B3LYP-D4/C-PCM with no outer waters predicts that aqueous [Ce(C2H4NO2)2(H2O)5]⁺ (tricapped trigonal prismatic, doublet, ligand bound by 2 amine N and 2 carboxyl O; ligand, in any protonation state: glycinate) has a highest harmonic wavenumber of 3843 cm-1.
B3LYP-D4/C-PCM with no outer waters gives the monocation [Cd(HO$_{2}$)(H$_{2}$O)$_{5}$]⁺ in water solution (octahedral, singlet, ligand bound by 1 O, protonated at O; ligand, in any protonation state: peroxide) (remark: a structure keeps a stray imaginary mode) a highest harmonic wavenumber of 3831 cm-1.
B3LYP-D4/C-PCM with no outer waters gives [FeCl(H$_{2}$O)$_{5}$]²⁺(aq) (sextet state, octahedral geometry) a highest harmonic wavenumber of 3800 cm-1.
B3LYP-D4/C-PCM with no outer waters predicts that aqueous [Cu(C2H6O7P2)(H2O)3] (square pyramidal, doublet, ligand bound by 2 phosphoryl O, protonated at alcohol O and phosphoryl O ×2; ligand, in any protonation state: 1-hydroxyethane-1,1-diphosphonate) has a highest harmonic wavenumber of 3811 cm-1.
B3LYP-D4/C-PCM with no outer waters predicts that Ag(OH)2⁻ (aq) (linear coordination, spin singlet) has a highest harmonic wavenumber of 3796 cm-1.
B3LYP-D4/C-PCM with no outer waters predicts that [Mo(OH)$_{4}$(H$_{2}$O)$_{2}$] (solvent: water) (distorted octahedral, triplet) has a highest harmonic wavenumber of 3830 cm-1.
B3LYP-D4/C-PCM with no outer waters predicts that the monocation [TiO(C$_{2}$H$_{3}$O$_{2}$)(H$_{2}$O)$_{4}$]⁺ in water solution (distorted pentagonal bipyramidal, singlet, ligand bound by 2 carboxyl O; ligand, in any protonation state: acetate) has a highest harmonic wavenumber of 3839 cm-1.
B3LYP-D4/C-PCM with no outer waters gives [Ga(C$_{2}$H$_{7}$NO)(C$_{2}$H$_{8}$NO)(OH)(H$_{2}$O)$_{2}$]³⁺(aq) (octahedral, singlet, ligand bound by 2 alcohol OH and 1 amine N, protonated at amine N and coordinated alcohol O ×2; ligand, in any protonation state: ethanolamine) a highest harmonic wavenumber of 3804 cm-1.
B3LYP-D4/C-PCM with no outer waters gives the aqueous species Cu(C$_{3}$H$_{3}$N$_{2}$)$_{2}$⁻ (linear, singlet, ligand bound by 2 ring N; ligand, in any protonation state: imidazole) a highest harmonic wavenumber of 3246 cm-1.
B3LYP-D4/C-PCM with no outer waters predicts that aqueous C10H12N2O8⁴⁻ (singlet; ligand, in any protonation state: ethylenediaminetetraacetate) has a highest harmonic wavenumber of 3096 cm-1.
B3LYP-D4/C-PCM with no outer waters gives aqueous [Au(NH3)4]³⁺ (square planar, singlet) a highest harmonic wavenumber of 3521 cm-1.
B3LYP-D4/C-PCM with no outer waters predicts that [Ag(C$_{3}$H$_{4}$N$_{2}$)(OH)] (solvent: water) (linear, singlet, ligand bound by 1 ring N, protonated at ring N; ligand, in any protonation state: pyrazole) has a highest harmonic wavenumber of 3799 cm-1.